Simulation summary

At the rev-vdW-DF2 level, the band of the bend of SiH bonded to Ge and two Si (2 modes per cell) at the reacting site before the step GeH3* → GeH* + H2(g) (at two bonded surface atoms (Ge-GeH3 and Ge-H)) on (110)-oriented silicon with hydrogen surface termination outside the reaction site (1.3 nm² cell) shows an intensity-weighted band centre (harmonic) of 606 cm^-1.
At the rev-vdW-DF2 level, the band of the bend of OH bonded to Hf and Si (one mode per cell) at the reacting site after the step O-H* + HfBr4 → O-HfBr3* + HBr on α-cristobalite SiO2(101) with 4.9 single silanols per nm² (1.6 nm² cell) (remark: such values missed their lab check in r2SCAN+rVV10; the product may have lower forms) shows a wave number (harmonic) of 1129 cm^-1.